Simulation summary

[BEEF-vdW] Ga3In3As2Sb4 (space group #25), substitutional boron impurity at the gallium site (site 1 of 3), 1 in 6 (remark: doubtful: it includes the strain energy of another functional's geometry): substitution energy E_sub = 1.9 eV
[r2SCAN+SOC] Ag2BaSiSe2Te2 (space group #5), substitutional bismuth impurity at the selenium site, 1 in 8 (remark: doubtful: it includes the strain energy of another functional's geometry): substitution energy E_sub = 2.1 eV
[PBEsol] W6Ti (space group #166), substitutional scandium impurity at the titanium site, 1 in 4: substitution energy E_sub = 1.1 eV
[GAM] Pd3BaGe (space group #74), substitutional silver impurity at the palladium site (site 2 of 2), 1 in 18 (remark: doubtful: it includes the strain energy of another functional's geometry): substitution energy E_sub = 0.9 eV
[HSE06] Co5Hf2B4 (space group #69), substitutional ruthenium impurity at the cobalt site (site 1 of 3), 1 in 15: substitution energy E_sub = -0.2 eV
[r2SCAN+rVV10] NbCaO3 (space group #161), substitutional sodium impurity at the calcium site, 1 in 6: substitution energy E_sub = 1.0 eV
[MACE-MPA-0 (machine-learned potential)] breyite (CaSiO3) (space group #2), substitutional sodium impurity at the calcium site (site 3 of 3), 1 in 6: substitution energy E_sub = 3.8 eV
[AM05] AuLa3S6 (space group #2), substitutional yttrium impurity at the lanthanum site (7-fold site), 1 in 9 (remark: doubtful: it includes the strain energy of another functional's geometry): substitution energy E_sub = 0.3 eV